Calculated properties

When MnRuAl (P3m1) is calculated with PBE, the net spin moment is 0.05 μB per atom.